Q: What does r2SCAN+D3(BJ)-ATM give for the LaTaO<sub>4</sub> (010) surface in P2/c (11.3-Å-thick slab)?
A: The electron affinity is 2.62 eV.

Q: What does PET-OMAD-S (machine-learned potential) give for the wurtzite GaSb (10-10) surface in P6<sub>3</sub>mc (7.5-Å-thick slab)?
A: The surface energy is 0.45 J/m2.

Q: What does MACE-MPA-0 (machine-learned potential) give for AgCu<sub>2</sub>Sn in P2<sub>1</sub>/m (remark: without LO-TO splitting)?
A: The highest zone-center phonon is 167 cm-1.

Q: What does LAK give for the (001) surface of Co2GeSi in P21 (4.5 Å film)?
A: The computed band gap is 0.00 eV.

Task: estimate the DFT (LDA) result for the TaWMo (010) surface in Fmm2 (11.5-Å-thick slab).
Answer: density of states within about 0.2 eV of the Fermi level 0.719 states/eV per atom

Q: What does HSE03 give for the PbCdSSe (11-20) surface in R3m (8.2-Å-thick slab)?
A: The electron affinity is 3.42 eV.

Task: estimate the DFT (PBEsol) result for the Si<sub>3</sub>Ge<sub>2</sub>C<sub>3</sub> (110) surface in Fmm2 (4.7-Å-thick slab).
Answer: electron affinity 4.40 eV

Task: estimate the DFT (r2SCAN) result for CoNiAl2 in P4/mmm.
Answer: formation energy -0.62 eV/atom